{"compound": "Co2FeSi", "space_group": "Fm-3m", "system": "(331) surface", "method": "r²SCAN", "work function Φ [eV]": 4.37}
{"compound": "IrNiSb2(011) surface", "space_group": "Pnnm, orthorhombic", "system": "without spin polarization", "method": "r2SCAN+rVV10", "work function Φ [eV]": 4.75}